bare ruthenium(0001), RuO4 adsorbed on a full inhibitor layer of 2,2,6,6-tetramethyl-3,5-heptanedione (enol) (bound by Hthd → C11H19O2* + ½ H2; 1.9 per nm²), less one molecule per cell,, 1.57 nm² cell by r2SCAN+rVV10 (remark: the adsorbed precursor has a lower state, perhaps behind a barrier) -> d_min(O_molecule–Ru_surface) 1.93 Å, vertical distance of the precursor's Ru above the undisturbed layer's highest heavy atom -2.1 Å, net charge of the adsorbed molecule by Bader charge analysis -1.47 e